First-principles data

Crystal & Space group & Case & Theory & Result \\
\hline
Sr3RuFe2O9 & P-3m1 & -0.5% biaxial strain in the (11-20) plane & hybrid DFT (HSE06) & calculated bandgap energy 0.00 eV \\
triclinic C₄H₆N₂O₄ & #2 & at 3 GPa & HSE06+D3(BJ) & calculated bandgap energy 4.50 eV \\
cubic HfAu₃NaTe₄ & #215 & +1.2% biaxial strain in the (001) plane & DFT-PBEsol & harmonic average of the effective mass of holes over crystal directions 0.302 m0; strain-induced change in total energy 1.293 meV/atom; average in-plane stress (σxx + σyy)/2 (tensile > 0) 0.593 GPa \\
PbCdTeSe & P4/mmm & - & hybrid DFT (HSE06) & average DOS within approximately ±0.2 eV of the Fermi level 0.103 states/eV per atom \\
tetragonal CoNbHfSi₂ & #119 & - & DFT (LDA) & average DOS within approximately ±0.2 eV of the Fermi level 1.045 states/eV per atom \\
monoclinic GaCoSc₂Ge & #12 & - & PBEsol+DMFT & largest lasting magnetic moment of any d shell in the paramagnetic regime 0.159 μB; max. instantaneous d moment 1.427 μB; QP mass enhancement 1.162 \\
Ti5Ni3 & P4/mmm & -1.2% biaxial strain in the (001) plane & DFT (r2SCAN) & average DOS within approximately ±0.2 eV of the Fermi level 0.970 states/eV per atom; strain-induced change in total energy 2.288 meV/atom; average in-plane stress (σxx + σyy)/2 (tensile > 0) -1.832 GPa \\
orthorhombic AgYBaTe₃ & #63 & - & AM05 & calculated bandgap energy 0.59 eV \\